r2SCAN+rVV10 run on CrNbRuSe6 (No. 2) finished: atomic volume = 21.2 Å3/atom
r2SCAN run on ordered Zr0.5Ti0.5O2 (No. 14) finished: atomic volume = 11.3 Å3/atom
r2SCAN run on Mg2V3S5 (No. 12) finished: atomic volume = 16.6 Å3/atom
r2SCAN+U+rVV10 run on CrC3O6 (No. 2) finished: atomic volume = 10.5 Å3/atom